Simulation summary

compound & case & method & remark & work function of the uncoated surface [eV] \\
\hline
bare Cu(111) surface & ordered monolayer of the carboxylic acid C5H10O2 (R-COOH → RCOO* + ½ H2, R = butyl), coverage 4.55 molecules nm⁻², 1 per surface cell & optB88-vdW on rev-vdW-DF2 geometries & not checked against measurements; noisy by about 0.05 eV & 5.09 \\